Task: estimate the DFT (PBEsol) result for A15 trivanadium silicide.
Answer: lattice constant a 4.651 Å, density 5.971 g/cm³, mean distance to the nearest neighbour 2.394 Å, shortest distance from V to its first shell of neighbours 2.326 Å and longest distance from V to its first shell of neighbours 2.848 Å
As measured, it has a = 4.719 Å (cubic, single crystal, 80 K, plastically deformed under 10%, 24.9 at% Si, Kossel X-ray diffraction) and a density of 5.67 g/cm³ (A15, fast-neutron irradiated, hydrostatic weighing).